| formula | symmetry | functional | result |
|---|---|---|---|
| TaSiC₂ | P6₃mc | PBEsol | elastic constant C33 352.4 GPa; elastic constant C44 70.16 GPa; Poisson's ratio (Hill average) 0.289; longitudinal speed of sound in a polycrystal 6.587 km/s; transverse speed of sound in a polycrystal 3.588 km/s; elastic Debye temperature 517.6 K |
| Mg₂HgZnS₄ | I4̄2m | PBEsol | elastic constant C33 75.62 GPa; elastic constant C44 28.81 GPa; Poisson's ratio (Hill average) 0.353; longitudinal speed of sound in a polycrystal 4.672 km/s; transverse speed of sound in a polycrystal 2.228 km/s; elastic Debye temperature 265.2 K |
| La₂W₄Pb₂SiGeC₂ | I4mm | PBEsol | elastic constant C33 143.4 GPa; elastic constant C44 71.45 GPa; highest zone-centre vibration of the computed cell 710.4 cm⁻¹; energy of mixing from La2W4SiGe3C2 and La2W4Pb3SiC2 in the I4mm structure -34.75 meV/atom; Poisson's ratio (Hill average) 0.252; longitudinal speed of sound in a polycrystal 4.577 km/s |
| VMo₃N₄ | P6̄m2 | PBEsol | elastic constant C33 830.2 GPa; elastic constant C44 261.6 GPa; Poisson's ratio (Hill average) 0.228; longitudinal speed of sound in a polycrystal 9.029 km/s; transverse speed of sound in a polycrystal 5.360 km/s; elastic Debye temperature 836.1 K |
| ZrMo2N3 | P-6m2 | PBEsol | elastic constant C33 508.1 GPa; elastic constant C44 115.9 GPa; Poisson's ratio (Hill average) 0.314; longitudinal speed of sound in a polycrystal 7.648 km/s; transverse speed of sound in a polycrystal 3.982 km/s; elastic Debye temperature 607.6 K |
| Ta3W2Ti | P4/mmm | PBEsol | elastic constant C33 293.8 GPa; elastic constant C44 64.19 GPa; Drude plasma energy (mean over directions) 6.110 eV; Drude plasma energy (in the basal plane) 6.871 eV; Drude plasma energy (along c) 4.191 eV; resistivity times mean free path, ρλ (mean over directions) 6.562 10⁻¹⁶ Ω m² |
| KSrRhF₆ | P312 | PBEsol | elastic constant C33 58.30 GPa; elastic constant C44 30.17 GPa; Poisson's ratio (Hill average) 0.344; longitudinal speed of sound in a polycrystal 4.553 km/s; transverse speed of sound in a polycrystal 2.218 km/s; elastic Debye temperature 292.2 K |
| LaZn3Al | I4mm | PBEsol | elastic constant C33 112.1 GPa; elastic constant C44 51.14 GPa; Poisson's ratio (Hill average) 0.264; longitudinal speed of sound in a polycrystal 4.680 km/s; transverse speed of sound in a polycrystal 2.650 km/s; elastic Debye temperature 327.6 K |
| GaAl2PSb2 | P3m1 | LDA | elastic constant C33 129.2 GPa; elastic constant C44 32.75 GPa; Poisson's ratio (Hill average) 0.257; Vickers hardness (empirical estimate) 5.609 GPa; longitudinal speed of sound in a polycrystal 5.099 km/s; transverse speed of sound in a polycrystal 2.917 km/s |
| HfCoAl₅ | P4/mmm | PBEsol | elastic constant C33 249.5 GPa; elastic constant C44 72.57 GPa; Poisson's ratio (Hill average) 0.227; longitudinal speed of sound in a polycrystal 6.370 km/s; transverse speed of sound in a polycrystal 3.786 km/s; elastic Debye temperature 498.9 K |
| TiAgAl | P6₃/mmc | PBEsol | elastic constant C33 176.6 GPa; elastic constant C44 51.06 GPa; Poisson's ratio (Hill average) 0.290; longitudinal speed of sound in a polycrystal 5.683 km/s; transverse speed of sound in a polycrystal 3.089 km/s; elastic Debye temperature 405.9 K |
| Cd₂YSnN | P4/mmm | PBEsol | elastic constant C33 200.7 GPa; elastic constant C44 45.48 GPa; Drude plasma energy (mean over directions) 3.932 eV; Drude plasma energy (in the basal plane) 4.112 eV; Drude plasma energy (along c) 3.545 eV; resistivity times mean free path, ρλ (mean over directions) 24.51 10⁻¹⁶ Ω m² |
| Sc₂Te | I4/mmm | BEEF-vdW | elastic constant C33 120.3 GPa; elastic constant C44 27.02 GPa; Poisson's ratio (Hill average) 0.302; longitudinal speed of sound in a polycrystal 4.562 km/s; transverse speed of sound in a polycrystal 2.428 km/s; elastic Debye temperature 284.4 K |
| Zr₄ZnSiC₂ | P6̄m2 | PBEsol | elastic constant C33 219.4 GPa; elastic constant C44 49.07 GPa; Poisson's ratio (Hill average) 0.296; longitudinal speed of sound in a polycrystal 5.978 km/s; transverse speed of sound in a polycrystal 3.219 km/s; elastic Debye temperature 423.0 K |
| MgTlO₆Br | P312 | PBEsol | elastic constant C33 170.2 GPa; elastic constant C44 26.90 GPa; Poisson's ratio (Hill average) 0.338; longitudinal speed of sound in a polycrystal 5.215 km/s; transverse speed of sound in a polycrystal 2.582 km/s; elastic Debye temperature 381.2 K |
| PtZr2S3Se3 | P3m1 | rVV10 | elastic constant C33 41.81 GPa; elastic constant C44 13.06 GPa; Poisson's ratio (Hill average) 0.242 |
| CaLa₂Te₃ | P3̄m1 | AM05 | elastic constant C33 68.56 GPa; elastic constant C44 43.26 GPa; Poisson's ratio (Hill average) 0.297; longitudinal speed of sound in a polycrystal 3.756 km/s; transverse speed of sound in a polycrystal 2.017 km/s; elastic Debye temperature 209.9 K |
| Ti₄Ru₄C₃N | I4mm | PBEsol | elastic constant C33 520.7 GPa; elastic constant C44 164.7 GPa; Poisson's ratio (Hill average) 0.245; longitudinal speed of sound in a polycrystal 7.954 km/s; transverse speed of sound in a polycrystal 4.622 km/s; elastic Debye temperature 683.2 K |
| Ba₂PdCuSb₂ | P6̄m2 | HSE06 | elastic constant C33 73.64 GPa; elastic constant C44 25.85 GPa; Poisson's ratio (Hill average) 0.282; longitudinal speed of sound in a polycrystal 3.626 km/s; transverse speed of sound in a polycrystal 1.996 km/s; elastic Debye temperature 213.5 K |
| MoV2S6 | R-3 | r2SCAN+rVV10 | elastic constant C33 43.30 GPa; elastic constant C44 15.63 GPa; Poisson's ratio (Hill average) 0.213 |
| Zn₄Pt₂GaSi | P6̄m2 | PBEsol | elastic constant C33 264.6 GPa; elastic constant C44 34.76 GPa; Poisson's ratio (Hill average) 0.344; longitudinal speed of sound in a polycrystal 4.517 km/s; transverse speed of sound in a polycrystal 2.200 km/s; elastic Debye temperature 297.5 K |
| Ca₂LaS₃ | P3̄m1 | PBEsol | elastic constant C33 110.7 GPa; elastic constant C44 56.51 GPa; Poisson's ratio (Hill average) 0.245; longitudinal speed of sound in a polycrystal 5.748 km/s; transverse speed of sound in a polycrystal 3.338 km/s; elastic Debye temperature 387.7 K |
| SrScAg₂ | P4/mmm | PBEsol | elastic constant C33 93.25 GPa; elastic constant C44 25.20 GPa; Drude plasma energy (mean over directions) 4.374 eV; Drude plasma energy (in the basal plane) 4.654 eV; Drude plasma energy (along c) 3.751 eV; resistivity times mean free path, ρλ (mean over directions) 11.22 10⁻¹⁶ Ω m² |
| Sn3Sb2Se6 | P-31m | LDA | elastic constant C33 94.35 GPa; elastic constant C44 28.78 GPa; Poisson's ratio (Hill average) 0.305; longitudinal speed of sound in a polycrystal 3.490 km/s; transverse speed of sound in a polycrystal 1.849 km/s; elastic Debye temperature 204.5 K |
| BaSbBiO₆ | P312 | PBEsol | elastic constant C33 90.37 GPa; elastic constant C44 31.61 GPa; Poisson's ratio (Hill average) 0.314; longitudinal speed of sound in a polycrystal 4.543 km/s; transverse speed of sound in a polycrystal 2.367 km/s; elastic Debye temperature 309.6 K |
| CaCo₃B₂ | P6/mmm | PBEsol | elastic constant C33 356.9 GPa; elastic constant C44 136.5 GPa; Drude plasma energy (mean over directions) 3.226 eV; Drude plasma energy (in the basal plane) 2.884 eV; Drude plasma energy (along c) 3.818 eV; resistivity times mean free path, ρλ (mean over directions) 18.70 10⁻¹⁶ Ω m² |
| BaInAu₂Zn | I4̄m2 | PBEsol | elastic constant C33 88.91 GPa; elastic constant C44 25.03 GPa; Drude plasma energy (mean over directions) 5.173 eV; Drude plasma energy (in the basal plane) 5.616 eV; Drude plasma energy (along c) 4.148 eV; resistivity times mean free path, ρλ (mean over directions) 13.55 10⁻¹⁶ Ω m² |
| Ba₂Cd₃Ge | R3̄m | r2SCAN | elastic constant C33 53.64 GPa; elastic constant C44 19.90 GPa; Poisson's ratio (Hill average) 0.289; longitudinal speed of sound in a polycrystal 3.092 km/s; transverse speed of sound in a polycrystal 1.683 km/s; elastic Debye temperature 183.0 K |
| In₃P₂As | I4̄m2 | PBEsol | elastic constant C33 89.00 GPa; elastic constant C44 40.10 GPa; Poisson's ratio (Hill average) 0.294; Vickers hardness (empirical estimate) 4.568 GPa; longitudinal speed of sound in a polycrystal 4.517 km/s; transverse speed of sound in a polycrystal 2.442 km/s |
| ZrAu₄Zn₃ | P4/mmm | PBEsol | elastic constant C33 155.8 GPa; elastic constant C44 50.69 GPa; Poisson's ratio (Hill average) 0.412; longitudinal speed of sound in a polycrystal 3.590 km/s; transverse speed of sound in a polycrystal 1.387 km/s; elastic Debye temperature 184.1 K |
| TaAlC₂ | P4/mmm | HSE06 | elastic constant C33 517.9 GPa; elastic constant C44 192.7 GPa; Poisson's ratio (Hill average) 0.218; longitudinal speed of sound in a polycrystal 7.657 km/s; transverse speed of sound in a polycrystal 4.596 km/s; elastic Debye temperature 693.5 K |
| Nb₂Ni | I4/mcm | PBEsol | elastic constant C33 332.5 GPa; elastic constant C44 67.59 GPa; highest zone-centre vibration of the computed cell 318.1 cm⁻¹; Poisson's ratio (Hill average) 0.358; longitudinal speed of sound in a polycrystal 5.767 km/s; transverse speed of sound in a polycrystal 2.714 km/s |